DFT results

compound, symmetry, case, theory, remark, result
GdNaSe2, "R-3m, rhombohedral", -2.4% (0001) biaxial strain, DFT (PBEsol), -, magnetization M 1.75 μB/atom
PInO3, Cmc21, -, MACE-MPA-0+D3(BJ) (machine-learned potential), -, G_VRH 38.09 GPa; Hill Young's modulus E_H 97.61 GPa; maximum zone-centre vibrational frequency of the computational cell 928.5 1/cm; Poisson's ratio (Voigt–Reuss–Hill average) 0.281; longitudinal wave velocity of the polycrystalline aggregate 5.178 km s⁻¹; S-wave velocity of the polycrystalline material 2.856 km s⁻¹
SnGe, P3m1, at 4.5 GPa, hybrid DFT (HSE06), -, lowest zone-centre optic mode frequency (negative when imaginary) 32.83 1/cm
Mo2V3, "Fmmm, orthorhombic", -, hybrid DFT (HSE06), -, volume 13.9 A^3/atom
In4Sr, "I4/mmm, tetragonal", -, hybrid DFT (HSE06), -, E_form -0.34 eV/atom
ZnAg2O2, "Ibam, orthorhombic", -, DFT (PBEsol), doubtful, average ε_∞ 5.899; direction-averaged n(0) 2.429
TeAsCl, "P6_3mc, hexagonal", uniaxial [1-100] strain of +2.4%, PET-MAD-S 1.6+D3(BJ) (machine-learned potential), without LO-TO splitting, maximum zone-center phonon frequency (no LO-TO splitting) 268 1/cm
InMn2CuS4, "I-42m, tetragonal", lattice fixed to that of CuMn2InSe4, MACE-MPA-0+D3(BJ) (machine-learned potential), -, lowest zone-centre optic mode frequency (negative when imaginary) 67.42 1/cm
CdAu2Sr, "R-3m, rhombohedral", -, DFT (r2SCAN), -, average DOS within approximately ±0.2 eV of the Fermi level 0.379 states/eV per atom; ⟨v_F⟩ 8.828 10⁵ m/s; Drude plasma energy ħω_p averaged over directions 5.904 eV; basal-plane Drude plasma energy ħω_p 6.728 eV; orientation-averaged ρλ product 14.43 10⁻¹⁶ Ω m²; ρ_0λ within the basal plane 11.50 10⁻¹⁶ Ω m²
Hg3ZnSe4, R3m, -, DFT (PBEsol), -, lowest zone-centre optic mode frequency (negative when imaginary) 19.67 1/cm
MgSrSb, "I4/mmm, tetragonal", at 4 GPa, DFT (PBEsol), without LO-TO splitting, maximum zone-center phonon frequency (no LO-TO splitting) 252 1/cm
ScGeSe3, "R-3, rhombohedral", -, rVV10, -, elastic tensor component C44 9.47 GPa; maximum zone-centre vibrational frequency of the computational cell 301.0 1/cm; Poisson's ratio (Voigt–Reuss–Hill average) 0.264
Ag2B, "Pnnm, orthorhombic", -, hybrid DFT (HSE06), doubtful: it relaxed to a cell whose proportions differ from the given one's by over 8%, calculated E_g 0.00 eV
ZnHf4GeC2, "P-6m2, hexagonal", -, r2SCAN+SOC, "doubtful: the average over energy may be far from the value at the Fermi level itself, and can even change the other way", average DOS within approximately ±0.2 eV of the Fermi level 0.376 states/eV per atom
ZnCdMg2SeS3, "Cm, monoclinic", -, DFT (r2SCAN), -, crystal density 3.566 g cm⁻³; nearest-neighbor distance averaged over all atoms 2.428 Å; lattice constant a 14.96 Å; b lattice parameter 4.032 Å; unit-cell edge length c 7.000 Å; β (conventional cell) 117.7 °
SnSeTe, "P-3m1, trigonal", -3% (0001) biaxial strain, DFT (LDA), doubtful: it relaxed to a cell whose proportions differ from the given one's by over 8%; without LO-TO splitting, maximum zone-center phonon frequency (no LO-TO splitting) 233 1/cm
ZnHgSe2, "Pmc2_1, orthorhombic", -, Stillinger-Weber (force field), -, bulk modulus B 58 GPa
Ti3N, "P6_322, hexagonal", -, DFT (r2SCAN), -, volume 13.8 A^3/atom
Hf4SiC2As, "P-6m2, hexagonal", lattice fixed to that of Ti4SiC2As, DFT (PBEsol), -, average DOS within approximately ±0.2 eV of the Fermi level 0.315 states/eV per atom
PdHf2Si2, "Immm, orthorhombic", at 3 GPa, PET-OMat-S (machine-learned potential), -, lowest zone-centre optic mode frequency (negative when imaginary) 94.32 1/cm
hexagonal zirconium monoxide, -, uniaxial [1-100] strain of +1.6%, optPBE-vdW, -, average DOS within approximately ±0.2 eV of the Fermi level 0.052 states/eV per atom; energy difference ΔE with respect to the unstrained lattice 2.753 meV/atom; stress along the uniaxial loading direction (positive for tension) 4.216 GPa
AgTaWMo, Pm, -, r2SCAN+rVV10, -, volume 16.6 A^3/atom
AlIn4P5, "Imm2, orthorhombic", -, DFT (PBEsol), doubtful, average ε_∞ 10.52; lattice thermal conductivity (κ_xx + κ_yy + κ_zz)/3 at 300 K 25.61 W/(m K); Tr(κ_L)/3 at 300 K with zero isotopic mass variance 25.70 W/(m K); direction-averaged n(0) 3.244
GaInNAs, "R3m, rhombohedral", -, MACE-MPA-0 (machine-learned potential), without LO-TO splitting, maximum zone-center phonon frequency (no LO-TO splitting) 472 1/cm